Computed values

Compound; Space group; Theory; net magnetization [μB/atom]
orthorhombic HfZr2Bi3; Cmcm, #63; DFT-r2SCAN; 0.00